| crystal | case | functional | remark | result |
|---|---|---|---|---|
| amorphous In-Ga oxide (In:Ga = 3:1) | Ga atom (bonded to 6 O; 2.41 Å from the defect) at two interstitial H from a split H2 (charge 0; as one H on metal and a hydroxyl; the metals nearest to either H are In at 1.9 Å, In at 2.4 Å, Ga at 2.4 Å, In at 2.5 Å and In at 2.9 Å) | r2SCAN | such values missed their lab check; a learned potential made the glass; the sign means little, as η is near 1 | quadrupole coupling C_Q of ⁷¹Ga 12.3 MHz; field-gradient asymmetry η 0.90 |
| bare TiN(100) | surface Ti atom (bonded to 5 N, and to F of the adsorbate; 0.1 Å below the adsorbate-free surface's top heavy atom; one of 2 alike) beside intact adsorbed CH2F2, coverage 0.86 per nm² | r2SCAN ΔSCF on r2SCAN+rVV10 geometries | its lab check passed, but had no case like this | core-level Ti 2p3/2 binding-energy shift (relative to the substrate's own line) 0.09 eV; initial-state part of the Ti 2p3/2 shift (relative to the substrate's own line) 0.16 eV; final-state (screening) part of the Ti 2p3/2 shift (relative to the substrate's own line) -0.07 eV |